Computed values

When tin on the indium site paired with an indium-site vacancy in InGaZnO₄ in P2/m (Ga and Zn ordered in rows, charge -1, spin 1/2, on the In site with 6 O at a mean 2.19 Å and the In site with 6 O at a mean 2.19 Å, about C1 symmetry, nucleus: In with 6 O at 2.14 to 2.22 Å, 5.07 Å from the atom with the most spin) is calculated with r2SCAN on HSE06 geometries (remark: the isotropic part lacks core polarization), the indium-115 isotropic HFC constant is -6.16 MHz and the axial hyperfine parameter b for indium-115 (with A∥ = a + 2b) is 0.25 MHz.
We ran ωB97M-V/SMD//B3LYP-D4 with no outer waters on the aqueous conversion of [B(C6H6O7)(OH)(H2O)] (tetrahedral, singlet, ligand bound by 1 alcohol O and 1 carboxyl O, protonated at carboxyl O ×2) to [B(C6H6O7)(OH)] (trigonal planar, singlet, ligand bound by 1 alcohol O and 1 carboxyl O, protonated at carboxyl O ×2) (balanced by liquid water; ligand, in any protonation state: citrate) (remark: not checked against measurements) and found that its standard Gibbs energy change (ΔG°, 25 °C) is -14.9 kJ/mol.
When a substitutional nickel atom in Ru in P6₃/mmc is calculated with r²SCAN, the point-defect relaxation volume from a 216-site supercell calculation is -2.5 Å^3, the distance from the point-defect atom to the closest ruthenium atom is 2.63 angstrom and the Bader net charge of the nickel atom forming the defect is 0.02 e.
We ran r2SCAN+rVV10 on BuOH adsorbed on amorphous Si2N2O with 1.7 NH2, 3.4 OH and 3.4 NH per nm² (coverage 0.85 × 10¹⁴ cm⁻², molecular state) (remark: one small patch, and a learned potential made the glass; the surface is metastable, as it has a lower form) and found that its substrate deformation energy E_def,sub is 0.18 eV, its adsorbate preparation energy is 0.05 eV, its interaction energy of the deformed adsorbate and surface is -1.36 eV and its non-local dispersion part of the adsorption energy is -0.30 eV.
We ran r²SCAN on W replacing Ga, plus added H, near the interface of an amorphous Al₂O₃ layer on amorphous InGaZnO₄ (2.4 Å into the a-InGaZnO₄ from interface 1) (remark: one site in one model; shallow levels aren't counted) and found that its q for E_VBM ≤ E_F ≤ E_CBM in a-InGaZnO₄ is 4 e.
We ran r2SCAN-D4//PBE0-D3(BJ) on the gas-phase reaction InH2(OiPr) → InH(OiPr) + H (remark: not checked against measurements) and found that its BDE at 298 K is 275.3 kJ/mol.
When the gas-phase reaction BH2(SMe) → BH + MeSH is calculated with r2SCAN-D4//PBE0-D3(BJ) (remark: not checked against measurements; the saddle lies below the separated products; the program warned about an electronic state), the ΔH‡ (298 K), one step is 401.1 kJ/mol.
We ran transition-state theory on r2SCAN+rVV10 on the reaction [C4H3N]H* + Hf(NMe2)4 → [C4H3N]Hf(NMe2)3* + HNMe2 (Hf(NMe2)4 = tetrakis(dimethylamido)hafnium) at a full inhibitor layer of pyrrole (bound by pyrrole → C4H4N* + ½ H2; 4.7 per nm²) on W(110) (clean surface) (supercell area 1.48 nm², p_gas = 10 Pa) (remark: not checked against measurements; with estimated vibrations) and found that its Arrhenius desorption energy E_des of the gaseous product, T = 250 °C is 0.67 eV, its log10(A_des / s⁻¹) for the gaseous product at 250 °C is 18.2 and its log10 k in s⁻¹ for the product desorption step at 250 °C is 11.8.
When the reaction SnOCl₂(g) + e⁻ → SnCl₂⁺(g) + O⁻(g) + e⁻ is calculated with r2SCAN-D4//ωB97X-D3(BJ) (remark: not checked against measurements), the minimum energy thermochemically required for the reaction at 0 K is 10.77 eV.
We ran r2SCAN+rVV10 on Mo on free-standing pristine 1L 1H-WSe₂ under +2% biaxial strain (tensile) (at its adsorption site) (remark: this method missed its lab check) and found that its perpendicular distance from the mid-plane of the sheet is 3.65 angstrom.
We ran rev-vdW-DF2//r2SCAN+rVV10 on Cl/Mo(100) with 20.2 Cl atoms nm⁻² adsorbed on the originally clean surface (0.79 nm² surface cell) (remark: a rebuilt layer, which a real surface needn't reach; its electronic state is in doubt; r2SCAN+rVV10 missed its lab check on level shifts; r2SCAN+rVV10's magnetism here may be an artefact) and found that its work function is 5.34 eV and its modification-induced work function change, ΔΦ is 0.98 eV.
When the gas-phase dissociative ionization e⁻ + nPrOH → nPr + OH⁺ + 2 e⁻ (parent molecule: 1-propanol) is calculated with PBE0-D3(BJ)//ωB97X-D3(BJ), the minimum energy thermochemically required for the reaction at 0 K is 16.80 eV.